Computed values

PET-MAD-S 1.6 (machine-learned potential) predicts that Ga1 Rh7 in Fm-3m has a lowest zone-center optical phonon frequency (negative if imaginary) of 88.30 cm-1.
TM predicts that Ag1 As1 Sr2 in R-3m has a reciprocal of the direction-averaged inverse hole effective mass of 0.299 m_e.